Simulation summary

r2SCAN+rVV10 predicts that SiHCl3 adsorbed on SiOCH model surface of methylated a-SiO2 (2.8 Si-CH3/nm², 1.4 OH/nm²) (1.45 nm² cell) (remark: one patch of a glass that a learned potential made; the slab may have a lower form) has a d(Cl_ads–H_surf), shortest of 2.70 Å and a total Bader charge of the adsorbed molecule of 0.01 e.